Computed values

* Ge1 Sc2 Te4 [No. 82], on the lattice of GeIn2Te4: r²SCAN hole eff. mass (directional harmonic avg.) 0.723 m0
* elemental sulfur (S) [No. 221], at 1.5 GPa: HSE06 calculated bandgap 0.00 eV; vs observed: S (orthorhombic, Fddd) at ambient pressure: band gap 2.6 eV
* Co1 Sc6 Se2 [No. 189]: PBEsol ΔHf -0.84 eV per atom
* HgZn3S3Te [R3m], -0.8% biaxial strain in the (0001) plane: r²SCAN a 3.949 Å, unit-cell parameter c 40.50 Å, mass per unit volume 5.651 g/cm³, avg. NN distance rNN 2.407 Å, shortest bond length from Zn to its first coordination sphere 2.336 Å, longest Zn–neighbour distance in the first coordination sphere 2.639 Å
* B20 PtAl, -2.4% uniaxial strain along [001], other dimensions held: MEAM (force field) elastic strain energy 10.35 meV/atom, longitudinal stress in uniaxial tension (+) or compression (−) -9.971 GPa
* HfRh5 [Cmmm]: rev-vdW-DF2 near-Fermi-level density of states (DOS, window half-width ≈ 0.2 eV) 1.143 states/eV per atom
* Au4 Ti1 [No. 87], +1.5% uniaxial strain along [110]: PBEsol near-Fermi-level density of states (DOS, window half-width ≈ 0.2 eV) 0.639 states/eV per atom, elastic strain energy 1.109 meV/atom, longitudinal stress in uniaxial tension (+) or compression (−) 1.526 GPa
* beta2-Na2UF6: r²SCAN ΔHf -3.61 eV per atom